We ran LDA on tetragonal As2 B1 Ga1 [P4̄m2, no. 115] (ε_biax = +1.2% in the (001) plane) and found that its E(ε) − E(0) is 2.834 meV/atom and its mean in-plane stress (negative in compression) is 2.152 GPa.